DFT results

Within SevenNet-l3i5 (machine-learned potential), a phosphorus-for-oxygen substitution (P_O) (next to 3 Al and 1 Mg) in ordered MgGa0.5Al1.5O4 (space group R3m, no. 160) (on 1 of 32 sublattice sites) is found to have an energy of substitution of 7.57 eV.
ordered YTe0.5Se0.5 (110) (space group P4mm, no. 99) (8.7 Å slab) was studied in r²SCAN, where its work function Φ equals 2.75 eV.